{"compound": "Ba4Cu2Au", "space_group": "P-1", "system": "P-1 ordering", "method": "r2SCAN meta-GGA", "DOS within ~0.4 eV of EF [states/eV per atom]": 0.800, "E − E(C2/m ordering) [meV atom⁻¹]": -14.92}